crystal  space group  system  theory  D(E) averaged from about 0.4 eV below to about 0.4 eV above E$_{F}$ [states/eV per atom]
rhombohedral MoW$_{4}$  R$\bar{3}$m  -  DFT (PBEsol)  0.513
TiGeSi  C2/c  -  DFT-LDA  0.374
monoclinic In$_{2}$STe$_{2}$  Cm  -  DFT (PBE)  0.123
cubic Cu$_{4}$PtY  F$\bar{4}$3m  neutral missing Pt atom, 24-atom cell  DFT-LDA  0.466